Computed values

SCC-DFTB (tight binding) predicts that Ag substituting for Si (site 1 of 3) in open-framework Si (Si24) in Cmcm (2.78% Ag) has a calculated widest band gap in the vicinity of the Fermi level of 0.753 eV and a calculated energy separation between the highest filled and lowest empty states of 0.000 eV. In experiments on undoped Si (Si24, orthorhombic, Cmcm), the band gap is 1.3 eV (direct, approximate value).
DFT-HSE06 gives Rb-site Cs (next to 4 Au and 2 Br) in Rb3AuBr2 in No. 139 (1 out of 15) a calculated widest band gap in the vicinity of the Fermi level of 3.425 eV and a calculated energy separation between the highest filled and lowest empty states of 3.425 eV.
DFT-HSE06 gives anatase (titania) a calculated widest band gap in the vicinity of the Fermi level of 3.715 eV and a calculated energy separation between the highest filled and lowest empty states of 3.715 eV. Measurements on TiO2 (I41/amd) find a band gap of 3.2 eV (anatase, bulk value).
DFT-HSE06 predicts that In substituting for B in w-BN in P63mc (1 in 36) has a calculated widest band gap in the vicinity of the Fermi level of 6.317 eV and a calculated energy separation between the highest filled and lowest empty states of 6.317 eV. As measured, undoped BN (hexagonal, P63/mmc) has a band gap of 5.9 eV (direct).
DD-RSH-CAM predicts that Li2InAlSe4 in I-42m has a calculated widest band gap in the vicinity of the Fermi level of 3.137 eV and a calculated energy separation between the highest filled and lowest empty states of 3.137 eV.
CAM-B3LYP gives a neutral Ga vacancy (site 4 of 7) in Ga7P6Sb in R3m (42-atom cell) (remark: doubtful) a calculated widest band gap in the vicinity of the Fermi level of 0.308 eV and a net μ_spin per cell of 1 Bohr magnetons.
DFT-HSE06 predicts that a neutral O-site vacancy (3-fold site) in aluminum oxide in No. 8 (30-atom supercell) has a calculated widest band gap in the vicinity of the Fermi level of 5.163 eV and a calculated energy separation between the highest filled and lowest empty states of 5.163 eV. When undoped Al2O3 (phase not stated) is measured, the band gap is 8.8 eV (direct).
TPSSh predicts that Ti-site Ag in ilmenite-type zinc metatitanate in No. 148 (1 out of 8) has a calculated widest band gap in the vicinity of the Fermi level of 2.087 eV, a calculated energy separation between the highest filled and lowest empty states of 0.000 eV, a net μ_spin per cell of 1 Bohr magnetons and a largest local spin magnetic moment μ_spin of 0.357 Bohr magnetons. Experimentally, undoped ZnTiO3 (R-3) has a band gap of 3.06 eV.